K4AgAuP2 [C2/m], C2/m order with 33% unlike pairs | optB88-vdW (remark: doubtful: it includes the strain energy of another functional's geometry) | energy difference ΔE with respect to the C2/m arrangement having 100% dissimilar-atom pairs: 0.991 meV per atom